DFT results

r²SCAN on HSE06 geometries gives interstitial Fe in α-Al2O3 (space group R-3c) (charge +3, spin 1/2, about Ci symmetry, nucleus: O with 1 Fe at 1.88 Å and 4 Al at 1.91 to 2.16 Å, 1.88 Å from the atom with the most spin, mean of 2 alike) an e²qQ/h for ¹⁷O of -2.92 MHz and a spin density integrated over the atom's Voronoi cell of 0.018 electrons.